DFT results

PET-OMat-S+D3(BJ) (machine-learned potential) predicts that K<sub>2</sub>LaSbTe<sub>3</sub>S (#6) (remark: without LO-TO splitting) has a highest-frequency Γ mode without LO–TO splitting of 220 1/cm.

PBEsol gives Zr2Pt2GaBi (I-42d) (remark: without LO-TO splitting) a highest-frequency Γ mode without LO–TO splitting of 228 1/cm.

MACE-MPA-0 (machine-learned potential) gives Al<sub>2</sub>In<sub>4</sub>SbPAs<sub>4</sub> (#8) (remark: without LO-TO splitting) a highest-frequency Γ mode without LO–TO splitting of 378 1/cm.

MACE-MPA-0 (machine-learned potential) gives CrCo<sub>5</sub> (#123) (remark: without LO-TO splitting) a highest-frequency Γ mode without LO–TO splitting of 226 1/cm.

SevenNet-l3i5 (machine-learned potential) gives PInO<sub>3</sub> (#62) (remark: without LO-TO splitting) a highest-frequency Γ mode without LO–TO splitting of 796 1/cm.

PBEsol predicts that ZrTa2C (Cmmm) (remark: without LO-TO splitting) has a highest-frequency Γ mode without LO–TO splitting of 750 1/cm.

rVV10 gives MgSn<sub>2</sub>Cl<sub>6</sub> (#12) (remark: without LO-TO splitting) a highest-frequency Γ mode without LO–TO splitting of 322 1/cm.

SevenNet-0 (machine-learned potential) gives MnCoPtAu<sub>6</sub> (#8) (remark: without LO-TO splitting) a highest-frequency Γ mode without LO–TO splitting of 156 1/cm.